[r²SCAN] interstitial N at the coincidence interface of Si-terminated CoSi2(111) with N-terminated wurtzite AlN(000-1), most stable site, one solute atom per 1.10 nm², matched at 9:13 surface cells, rotated by 13.9°, AlN strained by 0.7% and 0.7% (remark: an idealized interface, with no sites tried inside the AlN): Bader charge of the N solute = -2.29 e